| Compound | Space group | Method | Calculated Eg,dir^TASK − Eg,fund^TASK [eV] |
|---|---|---|---|
| K2ZnO2 | Ibam, #72 | TASK | 0.00 |
| Li2SrSiO4 (lithium strontium orthosilicate) | P3_121, #152 | TASK | 0.19 |
| Al2SnO4 | Ama2, #40 | TASK | 0.02 |